First-principles data

HSEsol gives tungsten at the chromium position in CrMo2VO6 (R3) (1 out of 4) (remark: doubtful: the moment doesn't fit the electron count, so bands are partly filled on this k-mesh) a computed ε(lowest unoccupied) − ε(highest occupied) of 0.000 eV, a total spin magnetic moment of the cell of 2.25 Bohr magnetons and a maximum atom-resolved spin moment of 2.497 Bohr magnetons.
PBEsol gives Co4Ni4Cu5Ru (Pm) an E_f of 0.1 eV/atom.
LDA gives Cr2CoTe4 (C2/m) a net spin moment of 1.0 μB/atom.
SevenNet-l3i5 (machine-learned potential) predicts that LuTeH (P-6m2) has a Hill shear modulus of 64.07 GPa, an E_VRH of 155.2 GPa, an elastic stiffness c11 of 171.9 GPa, an elastic stiffness c12 of 48.38 GPa, an elastic stiffness c13 of 47.07 GPa and an elastic stiffness c33 of 178.2 GPa.
LDA gives a (101) slab of Ru2BaAs2 (~8 Å thick, indexed on the ordered crystal's axes, outermost As replaced by Bi) a work function Φ of 4.5 eV.
LDA predicts that the (100) surface of Rb2OsCl4Br2 (I4/mmm) (10.7 Å film) has a net spin moment of 0.2 μB/atom.
PBEsol predicts that the (110) surface of BiAuPd2 (Fm-3m) (9.3 Å slab) has a computed E_gap of 0.0 eV.
TPSS gives Al5W (P6_322) a density of electronic states g(E) within roughly 0.4 eV on either side of the Fermi level of 0.195 states/eV per atom.
HSE06 predicts that a (001) slab of Ga5NiIr6 (around 13 Å thick, {110} surface in the parent cubic setting) has a computed E_gap of 0.0 eV.
MACE-MPA-0+D3(BJ) (machine-learned potential) predicts that SnAuScS4 (Imma) has a compression modulus of 92 GPa.
r²SCAN+rVV10 gives tin at the cobalt position in Co8RhS8 (I4/mmm) (1 out of 16) (remark: doubtful: it includes the strain energy of another functional's geometry) a ΔE_sub of 3.3 eV.
MACE-MPA-0 (machine-learned potential) predicts that In8CuAgNi2 (P422) has an elastic stiffness c44 of 12.99 GPa, a Hill-averaged Poisson ratio of 0.363, a speed of sound (longitudinal, polycrystalline) of 3.256 km/s, an aggregate shear-wave velocity VS of 1.510 km/s and a Debye temperature from elastic constants of 185.9 K.
PBEsol gives GaInCdSiAs4 (I-4) (remark: doubtful: the gap is so narrow that the bands may be inverted) a conduction-band effective mass of 0.02 m0.
r²SCAN+D3(BJ) predicts that lead at the antimony position in SbSeCl (R-3m) (1 out of 8) (remark: doubtful: a missing or small moment may come from starting with too little spin, or none) has a ΔE_sub of -0.3 eV.
r2SCAN predicts that Ni2SrGe (R-3m) has an atomic volume of 19 A^3/atom.
SOGGA predicts that W2MgCaO8 (I-4) has an E_f of -2.5 eV/atom.